| crystal | symmetry | method | remark | mixing enthalpy with respect to P63/m Ba₃SrTa₂O₉ and P63/m Pb₃SrTa₂O₉ [meV/atom] |
|---|---|---|---|---|
| Ba₅PbSr₂Ta₄O₁₈ | P6̄ | DFT (PBEsol) | doubtful: the cell and its end members may not have kept one structure | 8.152 |